Calculated properties

Formula, System, Functional, Remark, Binding energy E_b of the chlorine 2p3/2 level with respect to the vacuum level of the surface without adsorbates (calibrated to one measured line) [eV]
amorphous HfO2 with 6.7 OH per nm², "Cl atom (in Cl5W; bonded to W; Cl-W 2.27 Å; one of 3 alike) of reacted WCl6 (split into Cl5W (on Hf and O) and Cl (on Hf)), coverage 0.84 per nm²", PBEsol ΔSCF on r2SCAN+rVV10 geometries, "its lab check passed, but had no case like this; one small patch, and a learned potential made the glass; other products may be lower; less sure, as electrons probably drifted into a level that the hole pulls down", 204.13